DFT results

Formula	Symmetry	Case	Method	Remark	Computed electronic band gap [eV]
Y$_6$P$_2$As$_3$Sb	C2/m	-	DFT (r2SCAN)	-	0.0
Pd2Al	I4/mmm	(101) surface, 14.1 Å film	DFT (r2SCAN)	-	0.0
Cr$_2$As(001) surface	P4/nmm	slab thickness = 12.4 Å	DFT (LDA)	-	0.0
IrF$_4$(100) surface	Fdd2	slab thickness = 14.0 Å	DFT (LDA)	doubtful: the gap is so narrow that the bands may be crossed or inverted	0.1